Calculated properties

Within r2SCAN+rVV10, the (010) surface of Ag2CdSiS4 (space group Pc) is found to have a surface energy of 0.40 J/m2.
The (1 1 -4) face of Zn4MnSe5 (space group Cm, no. 8) was studied in r2SCAN, where its surface energy equals 0.44 J/m2.
The (10-17) surface of KNa2ScI6 (space group R3) was studied in r2SCAN+rVV10 (remark: perhaps lowered by a distortion), where its surface energy equals 0.20 J/m2.
Within r2SCAN, the (1 1 1) face of Lu2Mo4O15 (space group P21/c, no. 14) is found to have a surface energy of 0.54 J/m2.
The (1 1 1) face of MnIr5 (space group P2/m, no. 10) was studied in r2SCAN, where its surface energy equals 2.37 J/m2.
Within r2SCAN, the (2 1 1) face of FeIr3 (space group Pm-3m, no. 221) is found to have a surface energy of 2.71 J/m2.
The (22-43) face of V8Ga (space group R-3, no. 148) was studied in r2SCAN, where its surface energy equals 2.35 J/m2.
Within r2SCAN, the (1 0 -1) face of Li2SO4·H2O (space group P21, no. 4) is found to have a surface energy of 0.31 J/m2.